Calculations on As_i in ZrSiO4 [I41/amd, No. 141] (at the global minimum of its migration energy profile) with HSE (remark: a rival form or path lies close; not checked against measurements) yield a lowest of the three principal elastic dipole components, charge +3, Fermi level pinned to the VBM (positive = lattice dilation) of 13.0 eV, a median eigenvalue of Pij for q = +3 and EF = Ev (positive = lattice expansion) of 24.6 eV and a largest eigenvalue of the defect force-dipole tensor at charge +3, with the Fermi level at the valence band edge (positive when the defect expands the lattice) of 30.8 eV.

Calculations on a Si atom (bonded to 3 O at 1.63 to 1.67 Å and 1 Si at 2.37 Å; 1.4 Å from the defect's centre; 2.5 Å into the amorphous SiO2 from the interface) at an O vacancy (charge 0; 3.1 Å into the amorphous SiO2 from the interface) in a stack of amorphous Al2O3 on an amorphous SiO2 substrate with r²SCAN ΔSCF on HSE06 geometries (remark: atoms' shifts narrowly missed their lab check; one small model of the interface; the frozen core made Si's shifts 12% too large in test molecules) yield a Si 2p core-level shift with respect to the mean binding energy in the interior of a-SiO2 without the defect of -0.58 eV.

Calculations on Th diffusion along the Ir(111)/N-terminated WC-type TaN(0001) coincidence interface (lattices matched 16:13 by surface cells, in-plane rotation 13.9°, TaN lattice strained to fit by 2.7% and 2.7%) with RPBE (remark: the same calculation in r2SCAN missed its lab check; an idealized interface) yield an activation energy Q for diffusion parallel to [1-21], incl. any defect formation of 3.91 eV.

With PBEsol on HSE06 geometries, we obtain for the (Zn_Al + Si_Al) complex in wurtzite AlN [P63mc, No. 186] (charge +1, spin 1/2, about C1 symmetry, nucleus: Si with 4 N at 1.74 to 1.79 Å, part of the defect, 3.76 Å from the atom with the most spin) (remark: the isotropic part lacks core polarization) an isotropic ²⁹Si hyperfine parameter A_iso of 1.06 MHz and an axial spin-dipolar term b of the ²⁹Si A-tensor (A∥ = a_iso + 2b) of -0.17 MHz.